Calculated properties

Calculations on AuAg2Sn2Sb in R-3m with HSEsol yield a density of states N(E) averaged over approximately EF ± 0.2 eV of 0.404 states/eV per atom.
Calculations on B2NiPt in Pmn2_1 (using the CoNiB2 cell parameters) with r2SCAN+rVV10 yield a density of states N(E) averaged over approximately EF ± 0.2 eV of 0.315 states/eV per atom.
Calculations on Al2AsIn2N2P in Pmm2 ((100) biaxial strain, ε∥ = +2%, ε⊥ = 0) with TM yield a density of states N(E) averaged over approximately EF ± 0.2 eV of 0.231 states/eV per atom, an energy relative to the unstrained structure of 9.079 meV/atom and an average in-plane normal stress (+ tensile, − compressive) of 4.029 GPa.
With optB86b-vdW, we obtain for YPd2Al in P63/mmc a density of states N(E) averaged over approximately EF ± 0.2 eV of 0.561 states/eV per atom.
With r2SCAN meta-GGA, we obtain for CoGa2Ru in P4/mmm a density of states N(E) averaged over approximately EF ± 0.2 eV of 0.371 states/eV per atom, an avg. Fermi velocity vF of 5.735 10⁵ m/s, a Drude plasma energy ħω_p averaged over directions of 5.450 eV, an ab-plane unscreened plasma frequency of 5.507 eV, a bare c-axis plasma frequency ωp,c of 5.333 eV and a directionally averaged resistivity–mean free path product of 11.08 10⁻¹⁶ Ω m².
With DFT (PBEsol), we obtain for AlCdInSc in Pmmm a density of states N(E) averaged over approximately EF ± 0.2 eV of 0.346 states/eV per atom, a G_VRH of 49.82 GPa, a modulus of elasticity (Hill average) of 123.3 GPa, a VRH Poisson's ratio of 0.238, a longitudinal wave velocity of the polycrystalline aggregate of 4.797 km/s and a transverse wave speed cT in a polycrystalline solid of 2.812 km/s.
Calculations on NiPdPt2 in P4/mmm with DFT-LDA yield a density of states N(E) averaged over approximately EF ± 0.2 eV of 1.841 states/eV per atom, an avg. Fermi velocity vF of 2.850 10⁵ m/s and a maximum spin magnetic moment on a single atom of 0.002 Bohr magnetons.
Calculations on AgBa2CCo in P4/mmm (pressurized to 6 GPa) with DFT (PBEsol) yield a density of states N(E) averaged over approximately EF ± 0.2 eV of 0.561 states/eV per atom.
Calculations on Ag2La4O in I4/mmm (using the La4Cu2O cell parameters) with r2SCAN meta-GGA yield a density of states N(E) averaged over approximately EF ± 0.2 eV of 0.640 states/eV per atom.
With DFT (PBEsol), we obtain for PdPtTa2 in Cmmm (+1.5% isotropic strain within the (001) plane) a density of states N(E) averaged over approximately EF ± 0.2 eV of 0.631 states/eV per atom, an avg. Fermi velocity vF of 5.474 10⁵ m/s and an average in-plane normal stress (+ tensile, − compressive) of 7.475 GPa.
Calculations on RuGa2Al6 in P-62m with r2SCAN meta-GGA yield a density of states N(E) averaged over approximately EF ± 0.2 eV of 0.248 states/eV per atom.
With HSE06 hybrid DFT, we obtain for Mo2NZr in P4/nmm (using the ZrNb2N cell parameters) a density of states N(E) averaged over approximately EF ± 0.2 eV of 0.334 states/eV per atom.